crystal & space group & theory & remark & energy of mixing from Sr2Au2AsBi and Sr2Au2PBi in the P-6m2 structure [meV/atom] \\
\hline
Sr$_{4}$Au$_{4}$AsPBi$_{2}$ & No. 44 & DFT (PBE) & doubtful: it includes the strain energy of another functional's geometry & -1.390 \\